palladium silicide (space group P6_3/mmc) | PBEsol | near-Fermi-level density of states (DOS, window half-width ≈ 0.2 eV) 0.446 states/eV per atom
MnNi2Al4 (space group R-3m) | PBEsol | near-Fermi-level density of states (DOS, window half-width ≈ 0.2 eV) 0.643 states/eV per atom | spin polarization P close to the Fermi level -65.29 % | maximum local spin moment 1.897 μB | E_MAE (easy axis > 0) -0.023 meV/atom | magnetocrystalline anisotropy constant K (K > 0 for an easy axis) -0.279 MJ/m³ | orbital magnetic moment of the most magnetic element 0.029 μB
Ti6InBi (space group Pm-3) | AM05 | near-Fermi-level density of states (DOS, window half-width ≈ 0.2 eV) 1.654 states/eV per atom
Hf4VC2N3 (space group I4mm) | AM05 | near-Fermi-level density of states (DOS, window half-width ≈ 0.2 eV) 0.403 states/eV per atom
GdCu2 (space group Imma), (001) plane strained biaxially by +1.5% | r2SCAN | near-Fermi-level density of states (DOS, window half-width ≈ 0.2 eV) 0.654 states/eV per atom | spin polarization P close to the Fermi level 11.22 % | maximum local spin moment 7.192 μB | E_strain 2.495 meV/atom | average in-plane stress (tensile positive) 1.421 GPa
V3CP (space group Cmcm), -0.5% biaxial strain in the (001) plane | EV93 | near-Fermi-level density of states (DOS, window half-width ≈ 0.2 eV) 0.736 states/eV per atom
Sr6In2O (space group Fm-3m) | r2SCAN | near-Fermi-level density of states (DOS, window half-width ≈ 0.2 eV) 1.125 states/eV per atom
Al5As2Sb3 (space group R-3m) | LDA | near-Fermi-level density of states (DOS, window half-width ≈ 0.2 eV) 0.390 states/eV per atom
Ta4InSnC2 (space group P-6m2) | HSE06 | near-Fermi-level density of states (DOS, window half-width ≈ 0.2 eV) 0.349 states/eV per atom | Hill shear modulus 101.9 GPa | VRH Young's modulus 259.5 GPa | c11 315.0 GPa | c12 99.59 GPa | c13 145.2 GPa
TaW2B4 (space group Immm), +3.38% [100]/[010] shear strain | EV93 | near-Fermi-level density of states (DOS, window half-width ≈ 0.2 eV) 0.307 states/eV per atom
CuAg5 (space group Cmmm) | optB88-vdW | near-Fermi-level density of states (DOS, window half-width ≈ 0.2 eV) 0.285 states/eV per atom
Ta4VWMn2 (space group P4/mmm), (001) plane strained biaxially by +3% | GAM | near-Fermi-level density of states (DOS, window half-width ≈ 0.2 eV) 0.777 states/eV per atom | E_strain 31.71 meV/atom | average in-plane stress (tensile positive) 10.68 GPa